Calculations on stepped Ru(10-15) with one top-plane Ru atom replaced by H (H sits at the side of the vacancy, whose formation is included) with rev-vdW-DF2 (remark: this method missed its lab check on pure metals) yield an E_f(H_Ru) with μ_H = ½ E(H2, g) and μ_Ru from bulk Ru of 0.05 eV and an energy of the impurity at this site relative to the same kind of site 3.9 Å deep (negative means more stable here) of -2.51 eV. With rev-vdW-DF2, we obtain for Sc in place of one Al atom 2.2 Å below the Al/Ir-terminated IrAl(110) surface (remark: this method missed its lab check on pure metals) a substitutional energy of Sc at the Al site (μ_Sc and μ_Al from the pure solids) of -0.11 eV and an energy of the impurity at this site relative to the same kind of site 4.4 Å deep (negative means more stable here) of 0.01 eV. With RPBE on rescaled rev-vdW-DF2 geometries, we obtain for Ga in place of one Ta atom 3.7 Å below the N-terminated ε-TaN(10-11) surface (remark: the same calculation in rev-vdW-DF2 missed its lab check on pure metals) a formation energy of substitutional Ga at the Ta site relative to GaH3(g) − 3/2 H2(g) and Ta(s) of 3.01 eV. With RPBE on rescaled rev-vdW-DF2 geometries, we obtain for the Mo(111) slab with a single In-for-Mo substitution at 0.7 Å depth (remark: the same calculation in rev-vdW-DF2 missed its lab check on pure metals) a formation energy of substitutional In at the Mo site relative to InH3(g) − 3/2 H2(g) and Mo(s) of -1.71 eV and an energy of the impurity at this site relative to the same kind of site 5.2 Å deep (negative means more stable here) of -1.56 eV. With rev-vdW-DF2, we obtain for Hf_Zr in ZrSi2(021) (Si-terminated, site depth 4.3 Å) (axes c < a < b) (remark: this method missed its lab check on pure metals) a substitutional energy of Hf at the Zr site (μ_Hf and μ_Zr from the pure solids) of 0.29 eV and an energy of the impurity at this site relative to the same kind of site 4.6 Å deep (negative means more stable here) of 0.01 eV. Calculations on Pt substituting for one Si atom 0.3 Å below the Si-terminated (021) surface of TiSi2 in the C49 structure (axes a < c < b) with BEEF-vdW on rescaled rev-vdW-DF2 geometries (remark: the same calculation in rev-vdW-DF2 missed its lab check on pure metals; the real surface would probably be partly covered by its own adatoms) yield a substitutional energy of Pt at the Si site (μ_Pt and μ_Si from the pure solids) of -0.56 eV and an energy of the impurity at this site relative to the same kind of site 5.1 Å deep (negative means more stable here) of -0.38 eV. With rev-vdW-DF2, we obtain for one Sb atom filling a single Ru vacancy in the uppermost plane of the Al/Ru-terminated RuAl (110) facet (remark: this method missed its lab check on pure metals) a formation energy of substitutional Sb at the Ru site relative to SbH3(g) − 3/2 H2(g) and Ru(s) of -2.37 eV and an energy of the impurity at this site relative to the same kind of site 4.2 Å deep (negative means more stable here) of -2.65 eV. Calculations on S in place of one Ti atom in the top plane of the Ti(0001) surface with rev-vdW-DF2 (remark: this method missed its lab check on pure metals; magnetic, but relaxed without spin) yield a reaction energy for substituting S for Ti, consuming H2S(g) and releasing H2(g) and Ti(s) of -2.97 eV and an energy of the impurity at this site relative to the same kind of site 4.5 Å deep (negative means more stable here) of -1.39 eV. Calculations on H substituting for one Si atom in the outermost atomic layer of Si-terminated IrSi(011) (axes b < a < c, H sits at the side of the vacancy, whose formation is included) with rev-vdW-DF2 (remark: this method missed its lab check on pure metals) yield an E_f(H_Si) with μ_H = ½ E(H2, g) and μ_Si from bulk Si of 1.71 eV. Calculations on Zr in place of one Si atom 0.4 Å below the Sc-terminated ScSi(010) surface (axes c < a < b) with BEEF-vdW on rescaled rev-vdW-DF2 geometries (remark: the same calculation in rev-vdW-DF2 missed its lab check on pure metals; not fully relaxed) yield a substitutional energy of Zr at the Si site (μ_Zr and μ_Si from the pure solids) of 2.97 eV. Calculations on Pd substituting for one Mo atom at a depth of 1.2 Å in Si-terminated hexagonal MoSi2(10-11) with RPBE on rescaled rev-vdW-DF2 geometries (remark: the same calculation in rev-vdW-DF2 missed its lab check on pure metals) yield a substitutional energy of Pd at the Mo site (μ_Pd and μ_Mo from the pure solids) of 0.50 eV and an energy of the impurity at this site relative to the same kind of site 4.6 Å deep (negative means more stable here) of -0.87 eV. With r²SCAN, we obtain for B-for-Nb substitution in amorphous Ni60Nb40 (mean over sites) (remark: not checked against measurements; a learned potential made the glass; only 2 sites gave a value) a substitution energy relative to bulk B and bulk Nb of 1.16 eV. With RPBE on r2SCAN geometries, we obtain for Zr on W's site in amorphous W39Si23N38 (mean over sites) (remark: not checked against measurements; a learned potential made the glass) a substitution energy relative to bulk Zr and bulk W of -1.83 eV. With rev-vdW-DF2, we obtain for Ir substituting for one Si atom in the outermost atomic layer of Si-terminated NiSi2(111) (Ir relaxes off the site) (remark: this method missed its lab check on pure metals) a substitutional energy of Ir at the Si site (μ_Ir and μ_Si from the pure solids) of 0.78 eV and an energy of the impurity at this site relative to the same kind of site 4.6 Å deep (negative means more stable here) of 0.88 eV. With RPBE on r2SCAN geometries, we obtain for Bi on Ti's site in amorphous Ti47N33O20 (mean over sites) (remark: not checked against measurements; a learned potential made the glass) a substitution energy relative to bulk Bi and bulk Ti of 6.18 eV. With RPBE on rescaled rev-vdW-DF2 geometries, we obtain for the W(100) slab with a single Nb-for-W substitution at 1.5 Å depth (remark: the same calculation in rev-vdW-DF2 missed its lab check on pure metals) a substitutional energy of Nb at the W site (μ_Nb and μ_W from the pure solids) of -0.19 eV and an energy of the impurity at this site relative to the same kind of site 4.6 Å deep (negative means more stable here) of -0.01 eV. With PBEsol on r2SCAN geometries, we obtain for B-for-Ta substitution in amorphous Ta50C25N25 (mean over sites) (remark: not checked against measurements; a learned potential made the glass) a substitution energy relative to bulk B and bulk Ta of 2.22 eV. With RPBE on rescaled rev-vdW-DF2 geometries, we obtain for substitutional Nb at the Si site 5.0 Å below the Ni/Si-terminated NiSi(010) surface (axes b < a < c) (remark: the same calculation in rev-vdW-DF2 missed its lab check on pure metals) a substitutional energy of Nb at the Si site (μ_Nb and μ_Si from the pure solids) of 1.85 eV. Calculations on the δ-Ni2Si(100) slab in which one Si atom 0.6 Å below the Ni-terminated surface is replaced by Rh (axes b < a < c) with BEEF-vdW on rescaled rev-vdW-DF2 geometries (remark: the same calculation in rev-vdW-DF2 missed its lab check on pure metals; the clean slab may be magnetic) yield a substitutional energy of Rh at the Si site (μ_Rh and μ_Si from the pure solids) of 2.20 eV. With RPBE on rescaled rev-vdW-DF2 geometries, we obtain for Sc-doped ferromagnetic Ni(111) (one Ni site substituted, 4.0 Å below the surface) (remark: the same calculation in rev-vdW-DF2 missed its lab check on pure metals) an E_f(Sc_Ni) vs. solid Sc and FM bulk Ni of -0.85 eV. With r²SCAN, we obtain for Sb-for-Cu substitution in amorphous Cu50Zr50 (mean over sites) (remark: not checked against measurements; a learned potential made the glass) a substitution energy relative to bulk Sb and bulk Cu of -0.86 eV. With r²SCAN, we obtain for Li-for-Zr substitution in amorphous Cu50Zr50 (mean over sites) (remark: not checked against measurements; a learned potential made the glass; only 1 site gave a value) a substitution energy relative to bulk Li and bulk Zr of 0.68 eV. Calculations on Mo_Ni in NiAl(100) (Al-terminated, site depth 1.4 Å) with RPBE on rescaled rev-vdW-DF2 geometries (remark: the same calculation in rev-vdW-DF2 missed its lab check on pure metals; the clean slab may be magnetic) yield an E_f(Mo_Ni) vs. solid Mo and FM bulk Ni of 1.05 eV. With BEEF-vdW on rescaled rev-vdW-DF2 geometries, we obtain for Br substituting for one Si atom at a depth of 3.4 Å in Si/Ti-terminated TiSi(210) (axes b < c < a) (remark: the same calculation in rev-vdW-DF2 missed its lab check on pure metals) an E_sub (Br from HBr(g) − ½H2(g), Si to Si(s)) of 3.25 eV and an energy of the impurity at this site relative to the same kind of site 5.0 Å deep (negative means more stable here) of -0.15 eV. With BEEF-vdW on rescaled rev-vdW-DF2 geometries, we obtain for substitutional Sb replacing one Ti atom at a depth of 0.2 Å beneath the TiN(100) surface (Sb relaxes off the site) (remark: the same calculation in rev-vdW-DF2 missed its lab check on pure metals) a formation energy of substitutional Sb at the Ti site relative to SbH3(g) − 3/2 H2(g) and Ti(s) of 2.81 eV and an energy of the impurity at this site relative to the same kind of site 4.2 Å deep (negative means more stable here) of -3.72 eV. With RPBE on rescaled rev-vdW-DF2 geometries, we obtain for substitutional Nb at the Rh site 2.3 Å below the Al/Rh-terminated RhAl(110) surface (remark: the same calculation in rev-vdW-DF2 missed its lab check on pure metals) a substitutional energy of Nb at the Rh site (μ_Nb and μ_Rh from the pure solids) of 2.48 eV and an energy of the impurity at this site relative to the same kind of site 4.3 Å deep (negative means more stable here) of -0.61 eV. With RPBE on rescaled rev-vdW-DF2 geometries, we obtain for Sc in place of one Mo atom 0.6 Å below the Si-terminated Mo3Si(110) surface (remark: the same calculation in rev-vdW-DF2 missed its lab check on pure metals) a substitutional energy of Sc at the Mo site (μ_Sc and μ_Mo from the pure solids) of -1.20 eV and an energy of the impurity at this site relative to the same kind of site 4.1 Å deep (negative means more stable here) of -1.31 eV. With BEEF-vdW on rescaled rev-vdW-DF2 geometries, we obtain for Ir_Ti in Al3Ti(110) (Al-terminated, site depth 1.3 Å) (remark: the same calculation in rev-vdW-DF2 missed its lab check on pure metals) a substitutional energy of Ir at the Ti site (μ_Ir and μ_Ti from the pure solids) of -0.34 eV and an energy of the impurity at this site relative to the same kind of site 4.0 Å deep (negative means more stable here) of 0.00 eV. Calculations on the Rh(100) slab with a single Sc-for-Rh substitution at 3.7 Å depth with RPBE on rescaled rev-vdW-DF2 geometries (remark: the same calculation in rev-vdW-DF2 missed its lab check on pure metals) yield a substitutional energy of Sc at the Rh site (μ_Sc and μ_Rh from the pure solids) of -1.83 eV. With r2SCAN+rVV10 on rescaled rev-vdW-DF2 geometries, we obtain for Ga in place of one Co atom 3.8 Å below the Co/Si-terminated CoSi2(110) surface (remark: the same calculation in rev-vdW-DF2 missed its lab check on pure metals) an incorporation energy of Ga in place of Co (Ga supplied by gaseous GaH3 minus 3/2 H2, removed atom added to the ferromagnetic Co crystal) of 0.67 eV. Calculations on Bi-for-W substitution in amorphous W4N (mean over sites) with PBEsol on r2SCAN geometries (remark: not checked against measurements; a learned potential made the glass) yield a substitution energy relative to bulk Bi and bulk W of 2.46 eV. Calculations on Pd substituting for one Al atom at a depth of 2.1 Å in Al/Co-terminated CoAl(110) with r2SCAN+rVV10 on rescaled rev-vdW-DF2 geometries (remark: the same calculation in rev-vdW-DF2 missed its lab check on pure metals; the slab may have a lower magnetic state; magnetic, but relaxed without spin) yield a substitutional energy of Pd at the Al site (μ_Pd and μ_Al from the pure solids) of 2.42 eV and an energy of the impurity at this site relative to the same kind of site 4.1 Å deep (negative means more stable here) of -0.11 eV.